Computed values

* TiPtAl in P63/mmc, #194: DFT (r2SCAN) formation energy -0.98 eV atom⁻¹
* PdSeS in P212121: r²SCAN+rVV10 formation energy -0.32 eV atom⁻¹
* Sc2Pd6H in P4/mmm: DFT (r2SCAN) formation energy -0.80 eV atom⁻¹
* potassium hexafluorostannate(IV) in P-31c, #163: PBE0 formation energy -2.85 eV atom⁻¹
* Sb2SiO5 in C2/c: DFT (r2SCAN) formation energy -1.98 eV atom⁻¹
* MgInPO4 in Pna21, #33: DFT (r2SCAN) formation energy -2.33 eV atom⁻¹
* FrAcHf2O6 in Pmn21: DFT (r2SCAN) formation energy -3.34 eV atom⁻¹
* PbHgI4 in C2/m, #12: rev-vdW-DF2 formation energy -0.41 eV atom⁻¹
* yttrium metaborate in Ibam, #72: DFT (r2SCAN) formation energy -2.97 eV atom⁻¹
* Cs3PdClF4 in P2/m: r²SCAN+rVV10 formation energy -2.32 eV atom⁻¹
* CaCoSi in P4/nmm, #129: DFT (r2SCAN) formation energy -0.48 eV atom⁻¹
* Ac2Rh3Zn in R-3m, #166: DFT-PBE formation energy -0.56 eV atom⁻¹
* Ba2SrSi in Pnma, #62: DFT (r2SCAN) formation energy -0.27 eV atom⁻¹
* Sr2InN in Cmcm, #63: rev-vdW-DF2 formation energy -0.63 eV atom⁻¹
* La3As2Te in P-3m1, #164: DFT (r2SCAN) formation energy -1.90 eV atom⁻¹
* Y2HfZrSb2 in P-4m2, #115: DFT (r2SCAN) formation energy -0.90 eV atom⁻¹
* RbNaSiO3 in P21, #4: DFT (r2SCAN) formation energy -2.50 eV atom⁻¹
* K2In2Al3F13 in P2/m, #10: r²SCAN+rVV10 formation energy -3.32 eV atom⁻¹
* cobalt antimonate in P-31m, #162: r²SCAN+U formation energy -1.55 eV atom⁻¹
* HgCl2 in Pnma: optB86b-vdW formation energy -0.76 eV atom⁻¹ [measured: formation enthalpy = -0.7749 eV/atom (orthorhombic)]
* beta-LiAl in Fd-3m: DFT (r2SCAN) formation energy -0.19 eV atom⁻¹ [measured: formation enthalpy = -0.282 eV/atom (298 K)]
* Cu2O2S in I-4, #82: DFT (r2SCAN) formation energy -0.71 eV atom⁻¹
* NH4CuMoS4 in I-4, #82: r²SCAN+rVV10 formation energy -0.49 eV atom⁻¹
* Ca4IrN3 in P21/m, #11: r²SCAN+rVV10 formation energy -0.89 eV atom⁻¹